HSE06 predicts that Hf-site Ti neighboring O-site S in baddeleyite-type hafnium dioxide (charge +1, spin 1/2, on the O site with 3 Hf at a mean 2.08 Å, about C1 symmetry, nucleus: Hf with 6 O at 2.03 to 2.21 Å and 1 S at 2.87 Å, 2.87 Å from the atom with the most spin) (remark: this charge is never the stable one; the isotropic part lacks core polarization) has a ¹⁷⁷Hf principal hyperfine coupling constant (smallest in magnitude) of 6.05 MHz, an intermediate-magnitude principal value of the ¹⁷⁷Hf hyperfine tensor of 6.40 MHz and a largest-magnitude principal value of the ¹⁷⁷Hf hyperfine tensor of 18.1 MHz.